Computed values

We ran LC-ωPBE-D3(BJ)/SMD//B3LYP-D4 on the solution-phase reaction HF + GeH2(SiH3)2 → GeHF(SiH3)2 + H2 (solvent: water) (undissociated solutes at 1 mol L⁻¹ in pure water, no explicit solvent molecules) (remark: checked against only a few measurements; the continuum hydrates HF too weakly) and found that its reaction Gibbs energy Δ_rG at 25 °C is -15.5 kJ/mol.

We ran LC-ωPBE-D3(BJ)/SMD//B3LYP-D4 on the aqueous reaction H2O + SiCl(OH)(OSiH3)2 → HCl + Si(OH)2(OSiH3)2 (undissociated molecules at 1 mol/L in pure water, no explicit solvent) (remark: checked against only a few measurements) and found that its reaction Gibbs energy Δ_rG at 25 °C is -10.6 kJ/mol.